NaCl-type BaSe | r2SCAN+rVV10 | net magnetization 0.00 μ_B/atom
Ta4CoC2 [Cmcm] | revTPSS | heat of formation -0.56 eV per atom
chalcopyrite GaAgS₂ [I-42d, #122] | HSE06 with spin-orbit coupling where it matters, at 300 K | hole density-of-states effective mass (HSE06) 1.06 m₀
Zr3Tc2In [P4/mmm] | r2SCAN | shear modulus 60 GPa | tensile modulus 157 GPa